Calculated properties

We ran DD-PBE0 on HSE06 geometries on Cr on Si's site in 3C-SiC (F-43m) (3C polytype, charge +1, spin 1/2, about D2d symmetry, nucleus: Si with 4 C at 1.88 to 1.92 Å, 3.09 Å from the atom with the most spin, mean of 4 alike) and found that its net unpaired spin inside the atomic Voronoi polyhedron is -0.003 electrons.
We ran DD-PBE0 on HSE06 geometries on the Ta_Hf-La_Hf associate in monoclinic HfO₂ (P2₁/c) (charge +1, spin 1/2, about C1 symmetry, nucleus: Hf with 7 O at 2.00 to 2.42 Å, 2.09 Å from the atom with the most spin) and found that its net unpaired spin inside the atomic Voronoi polyhedron is -0.013 electrons.
We ran DD-PBE0 on HSE06 geometries on Sr on Hf's site next to Ti on Hf's site in HfZrO4 (Pc) (polar orthorhombic phase, Hf and Zr in alternate (001) planes, charge -1, spin 1/2, about C1 symmetry, nucleus: Ti with 6 O at 1.77 to 2.22 Å, part of the defect, 3.87 Å from the atom with the most spin) (remark: this charge is never the stable one) and found that its net unpaired spin inside the atomic Voronoi polyhedron is 0.000 electrons.
When Bi_Si in Si-I (charge 0, spin 1/2, about Td symmetry, nucleus: Si with 4 Si at 2.36 Å, 5.91 Å from the atom with the most spin, mean of 24 alike) is calculated with HSE (remark: the cell is far too small for this state), the net unpaired spin inside the atomic Voronoi polyhedron is 0.003 electrons and the atomic s spin population ρs (PAW sphere) is 0.001 electrons.